Simulation summary

According to LAK on r²SCAN geometries, an O atom (bonded to 2 In, 1 Ga and 1 Zn at 1.83 to 2.26 Å) in amorphous InGaZnO4 (cooled at 3 K/ps) (defect-free, quenched sample 2) (remark: such values missed their lab check; a learned potential made the glass) has a C_Q (e²qQ/h) of ¹⁷O of 3.68 MHz.